Simulation summary

wurtzite GaN co-doped with Be (8.33% of cation sites) and Ti (8.33% of cation sites), 0 GPa, Ga40Be4Ti4N48 quasirandom supercell, single configuration by r2SCAN+rVV10 -> volume per cation site 22.17 Å³, c/a ratio 1.620, mean internal parameter u 0.3780
borophosphosilicate glass with three B and two P to 14 Si (modelled as Si28B6P4O75), reaction Si-O + HF → Si-F + H-O of one molecule with one Si-O bond, at one 1.61 Å bond picked as typical, with the attacked Si bonded to 4 O, and the leaving O to 2 Si at an angle of 137° to the bond by transition-state theory on r2SCAN+rVV10 (remark: not checked against measurements; the glass is a bond-switching model; the highest of 2 saddles; rough, as the saddle's unstable mode wasn't resolved; no tunnelling or back reaction) -> log10 of the prefactor in s⁻¹ (including the zero-point term, 25 °C) 11.6, log10 of the rate constant in s⁻¹ (once the molecule is beside the bond, 400 °C) 3.2, log10 of the rate per bond in s⁻¹ (in equilibrium with the gas at 1 bar, 400 °C) -1.6, log10 of the prefactor in s⁻¹ (including the zero-point term, 400 °C) 11.7, log10 of the rate constant in s⁻¹ (once the molecule is beside the bond, 900 °C) 6.8, log10 of the rate per bond in s⁻¹ (in equilibrium with the gas at 1 bar, 900 °C) 1.4
cubic diamond (carbon), Mn on a lattice site by DD-RSH-CAM (remark: this method missed its lab check on levels) -> zero phonon line (hole capture at charge -1) 3.27 eV, relaxation energy (hole capture at charge -1) 0.05 eV, emission peak if radiative (hole capture at charge -1) 3.22 eV, emission width at 300 K (hole capture at charge -1) 0.12 eV
low-density amorphous InGaZnO4 (5.24 g/cm³), O atom (bonded to 1 In, 2 Ga and 1 Zn; 3.37 Å from the defect) at an O vacancy holding one H (charge +1; as H on metal; the missing O was bonded to 2 In and 2 Zn; nearest metals Zn at 1.7 Å, In at 2.3 Å, Zn at 2.4 Å, In at 2.8 Å and Zn at 4.3 Å) by r²SCAN (remark: such values missed their lab check; a learned potential made the glass; includes a lasting rearrangement of the glass) -> quadrupole coupling C_Q of ¹⁷O -0.83 MHz, field-gradient asymmetry η 0.67
hcp Co (space group P63/mmc), Sn on Co's site next to a vacancy of Co, in the lowest form on its migration path by GGA-PBEsol -> local moment on the solute -0.1 μB, change in the total moment from the defect -5.2 μB
non-crystalline SiO2 with 4.1 surface OH groups per square nanometer, reaction O-H* + MoOCl4 → O-MoOCl3* + HCl at a full inhibitor layer of ethanol (bound by EtOH + OH* → C2H5O* + H2O; 3.4 per nm²), less one molecule per cell,, 1.45 nm² supercell by r2SCAN+rVV10 (remark: not checked against measurements; an unconfirmed saddle; one patch of a glass that a learned potential made; the slab has a lower form) -> transition-state energy (relative to the separated reactants) -0.17 eV, activation barrier (from the adsorbed state) 0.83 eV, shift of the transition-state energy by the inhibitor (inhibited less uninhibited surface, each at its best site) 0.27 eV
gas-phase reaction Si(NMe2)3(OH) → Si(NMe2)3 + OH by a collision-limit estimate on ωB97M-V//PBE0-D3(BJ) (remark: not checked against measurements) -> log10 of an upper bound on the high-pressure rate constant in s⁻¹ (200 °C) -43.6, log10 of an upper bound on the high-pressure rate constant in s⁻¹ (300 °C) -32.7, log10 of an upper bound on the high-pressure rate constant in s⁻¹ (400 °C) -25.1
amorphous In-Ga-Zn oxide (In:Ga:Zn = 2:1:2), O atom (bonded to 2 In, 1 Ga and 1 Zn; 3.89 Å from the defect) at an O vacancy (charge 0; the missing O was bonded to 2 In and 2 Zn; nearest metals In at 2.0 Å, In at 2.2 Å, Zn at 2.6 Å, Zn at 3.1 Å and In at 3.7 Å) by LAK on r2SCAN geometries (remark: such values missed their lab check; a learned potential made the glass; it may ionize in a larger cell) -> quadrupole coupling C_Q of ¹⁷O 1.03 MHz
SiCl(CH3)3 adsorbate on Ru(0001) by detailed balance with unit sticking on r2SCAN+rVV10//rev-vdW-DF2 (remark: the same calculation in rev-vdW-DF2 missed its lab check on binding energies) -> log10 of the desorption rate constant in s⁻¹ (200 °C) 7.1, log10 of the desorption rate constant in s⁻¹ (300 °C) 8.6, log10 of the desorption rate constant in s⁻¹ (400 °C) 9.6
Si0.5Ge0.5(100)-(2×1), with one H on each dimer atom, etch step (*Ge)2(*SiH)GeH + CH3(g) → (*Ge)2(*SiH)Ge• + CH4(g) (CH3• taking H), 1.22 nm² cell by HSE06-D3(BJ)//r2SCAN+rVV10 (remark: not checked against measurements; one random arrangement of the alloy) -> adsorption energy before reaction (negative if bound) -0.12 eV, reaction energy (from the separated reactants to the separated products) -1.60 eV, reaction energy (from the separated reactants to the adsorbed products, before desorption) -1.78 eV, desorption energy of the gaseous product 0.18 eV
3C-SiC (space group F-43m), vacancy of Si, 3C polytype, charge +1, spin 1/2, about C2v symmetry, nucleus: Si with 4 C at 1.86 to 1.90 Å, 3.72 Å from the atom with the most spin, mean of 4 alike by PBEsol on HSE06 geometries (remark: a lower, rearranged state exists; the state is in doubt; may be spin-contaminated) -> net spin on the atom (in its Voronoi cell) -0.002 electrons
isolated Ru⁰–W⁰ atom pair, spin-polarized (unrestricted), lowest state found by scalar-relativistic r2SCAN -> net number of unpaired spins (2 Å apart) 2
non-crystalline In–Ga–Zn oxide with [In]:[Ga]:[Zn] = 2:2:1, In atom (bonded to 6 O at 2.13 to 2.51 Å), defect-free quenched configuration #8 by r²SCAN (remark: such values missed their lab check, which had only other elements; a learned potential made the glass) -> quadrupole coupling C_Q of ¹¹⁵In -138 MHz, field-gradient asymmetry η 0.23
shorted MFM stack of CoAl(110)/o-Hf0.5Zr0.5O2(001) (Pca21)/CoAl(110), 8 cation planes thick, ordered alloy, CsCl-type CoAl strained to fit the film, abrupt single-domain model, polarization counted from cubic fluorite, planes counted from the interface that the polarization points away from by r2SCAN+rVV10 (remark: not checked against measurements; the electrode is strained by up to 6.9%) -> mean cation Bader charge in cation plane 1 2.54 e, mean cation Bader charge in cation plane 2 2.67 e, mean cation Bader charge in cation plane 3 2.67 e, mean cation Bader charge in cation plane 4 2.67 e, mean cation Bader charge in cation plane 5 2.67 e, mean cation Bader charge in cation plane 6 2.67 e
silicon (space group Fd-3m) substitutionally doped with bismuth to 7.7×10²⁰ atoms/cm³ (1.56 atomic percent), periodic neutral impurities, r2SCAN lattice of the undoped host, spin-orbit coupling neglected by HSE06 on r2SCAN geometries (remark: not checked against measurements) -> Fermi level above the conduction band edge (undoped host with as many electrons in rigid bands) 0.243 eV, density of states at the Fermi level (undoped host with as many electrons in rigid bands) 5.8e+21 per eV per cm³
CH3N(C)CCHN(CH2)CH2 adsorbate on Ni-terminated δ-Ni2Si(100) (lattice axes b < a < c) by rev-vdW-DF2 -> shortest bond from adsorbate C to surface Ni 1.89 Å, shortest bond from adsorbate C to surface Si 1.95 Å, longest C-N bond length within the adsorbate 1.46 Å, C-C bond length within the adsorbate 1.42 Å
isolated O⁰–Cl⁰ atom pair, collision treated classically, repulsive wall only, lowest state found, as a function of relative translational energy by scalar-relativistic MP2 (remark: not checked against measurements) -> momentum-transfer cross section (at 100 eV) 2.01 Å², momentum-transfer cross section (at 300 eV) 1.20 Å², momentum-transfer cross section (at 1000 eV) 0.505 Å², momentum-transfer cross section (at 3000 eV) 0.200 Å²
the reaction CH3C(CH)CH3* → CH3C(C)CH3* + H* on Al/Co-terminated CoAl(110) by harmonic transition-state theory on RPBE//rev-vdW-DF2 -> log10 of the backward rate constant in s⁻¹ (300 °C, per site at unit coverages) 5.2
aluminum on the gallium site with added hydrogen near the interface of a-HfO2 on a-InGa3Zn2O8, depth in a-InGa3Zn2O8 = 3.0 Å, relative to interface 1 by HISS (remark: one site in one model; not checked against measurements) -> passivation reaction energy (negative if exothermic) exchanging atoms with H2 molecules (Fermi level at mid-gap of amorphous InGa3Zn2O8) -2.33 eV
aluminum (space group Fm-3m), interstitial-interstitial N–O complex, 108 atoms in the defect-free supercell by PBEsol on rescaled r2SCAN geometries (remark: not checked against measurements; takes r2SCAN's k-mesh correction, which is too large for this functional; the interaction reaches far, so further shells and periodic images may matter) -> binding energy (of the most stable configuration found, positive if they attract) 0.321 eV
amorphous-phase Mo3Si, static configuration from a melt quench by PBEsol + Kubo-Greenwood (remark: the same calculation in r2SCAN missed its lab check on glasses; not fully relaxed; a learned potential made the glass) -> residual resistivity 133 μΩ cm
gas-phase dissociative ionization e⁻ + GeH2MeCl → GeH2Cl + CH3⁺ + 2 e⁻ by ωB97M-V//ωB97X-D3(BJ) (remark: not checked against measurements) -> thermochemical threshold energy at 0 K 13.10 eV
amorphous In-Ga-Zn oxide (In:Ga:Zn = 2:3:1), In atom (neighbours O at 2.09, 2.16 and 2.17 Å; nearest metal Zn at 3.15 Å; 2.15 Å from the defect) with the most spin in its sphere at an O vacancy holding one H (charge 0; as H on metal; the missing O was bonded to 2 Ga and 1 Zn; nearest metals Zn at 2.1 Å, In at 2.1 Å, In at 2.5 Å, Ga at 3.2 Å and Ga at 3.6 Å) by LAK on r2SCAN geometries (remark: a learned potential made the glass; this form is never the stable one in HSE06) -> net s spin on the atom (in its PAW sphere) 0.195 electrons, net p spin on the atom (in its PAW sphere) 0.089 electrons, net d spin on the atom (in its PAW sphere) -0.008 electrons
gas-phase reaction MoO2Cl2(NHMe2) → MoO2Cl2 + HNMe2 by r2SCAN-D4//PBE0-D3(BJ) (remark: this method missed its lab check) -> bond dissociation enthalpy at 298 K 88.6 kJ/mol